Computed values

Ti2P (space group P-62m) | DFT (LDA) | density of states within about 0.2 eV of the Fermi energy: 1.024 states/eV per atom